First-principles data

According to r²SCAN, half-Heusler TiNiSn (space group F-43m) has a density of 7.27 g/cm³, an energy above competing phases of -144 meV/atom and a cohesive energy of 4.78 eV/atom. Experimentally, TiNiSn (F-43m) has a density of 7.14 g/cm³ (AgAsMg type, powder, X-ray density). According to r2SCAN+U, Cu3Mo2O9 (space group Pnma) has a density of 4.50 g/cm³ and an energy above competing phases of 9 meV/atom. At the r2SCAN+rVV10 level, cubic HgTe2 (space group Pa-3) (spin-unpolarized) shows a density of 7.99 g/cm³, a cohesive energy of 1.92 eV/atom and a states at Fermi level of 0.162 per eV per atom. At the r2SCAN+rVV10 level, BaCd2Zn2Se5 (space group P-4m2) shows a density of 5.61 g/cm³, an energy above competing phases of 43 meV/atom and a cohesive energy of 3.24 eV/atom.